| formula | symmetry | theory | DOS near EF (about ±0.2 eV) [states/eV per atom] |
|---|---|---|---|
| cubic Rh6Sc2B | Fm-3m, No. 225 | LAK | 0.600 |